## C10H2Cl2O2S2 (P21/c), at 2 GPa
r²SCAN+D3(BJ) results
remark: without LO-TO splitting
ω_max(Γ): 3266 cm⁻¹